RbAg3S2 [C2/m]; r2SCAN meta-GGA; EFG tensor eigenvalue Vzz for Rb: -2.29 ×10²¹ V/m²; quadrupole asymmetry parameter for rubidium: 0.50; abs(CQ) for Rb: 7.39 MHz; highest Rb NQR frequency: 3.85 MHz
CsKAgBr4 [Cmcm]; r2SCAN+rVV10; V/N: 34.4 A^3/atom
rubidium tetraselenotungstate [Pnma]; HSE06 hybrid DFT; calculated minimum direct band gap: 2.00 eV; calculated energy gap including spin-orbit interaction: 1.97 eV; calculated minimum direct band gap with spin-orbit coupling: 1.97 eV
Rb3YSc2Se6 [C2/m]; r2SCAN + spin-orbit coupling; valence-band spin splitting: 0.00 meV; spin-splitting coefficient αVB: 0.00 eV Å; spin splitting ΔCB: 0.00 meV; spin-splitting parameter α of the conduction band: 0.00 eV Å
MgSeO3·6H2O [R3]; r2SCAN+rVV10; splitting of the top two valence bands: 0.41 eV
Ba2SrSb2 [P4/mbm]; r2SCAN+rVV10; Ba 5p electron count per atom (filled states): 6.0; occupied Ba 5p band centre relative to EF: -13.54 eV; Sb 5s electron count per atom (filled states): 1.8; occupied Sb 5s band centre relative to EF: -8.09 eV; Sb 5p electron count per atom (filled states): 4.9; occupied Sb 5p band centre relative to EF: -1.26 eV
BaMg9Ga2 [I41/amd]; r2SCAN meta-GGA; abs(CQ) for Ga: 13.3 MHz; highest Ga NQR frequency: 6.79 MHz
ScRh6GeP3 [P-6]; r2SCAN meta-GGA; EFG tensor eigenvalue Vzz for Sc: -0.62 ×10²¹ V/m²; quadrupole asymmetry parameter for scandium: 0.00; abs(CQ) for Sc: 3.31 MHz; highest Sc NQR frequency: 0.710 MHz; EFG tensor eigenvalue Vzz for Ge: -0.44 ×10²¹ V/m²; quadrupole asymmetry parameter for germanium: 0.00
AgAl7 [Fmmm]; r2SCAN meta-GGA; calculated energy gap: 0.00 eV
HfTiRu [Amm2]; r2SCAN meta-GGA; optical absorption per unit volume of a small spherical particle in water between 400 and 700 nm: 11 μm²/μm³; optical absorption per unit volume of a small spherical particle in water between 700 and 1350 nm: 3.8 μm²/μm³
BaPtCuIn5 [Imm2]; r2SCAN meta-GGA; reflectivity at 450 nm: 61 %; reflectivity at 550 nm: 67 %; reflectivity at 633 nm: 67 %; reflectivity at 650 nm: 67 %
BaCdPF [P4/nmm]; r2SCAN meta-GGA; EFG tensor eigenvalue Vzz for P: 0.33 ×10²¹ V/m²; quadrupole asymmetry parameter for phosphorus: 0.00; EFG tensor eigenvalue Vzz for F: 0.35 ×10²¹ V/m²; quadrupole asymmetry parameter for fluorine: 0.00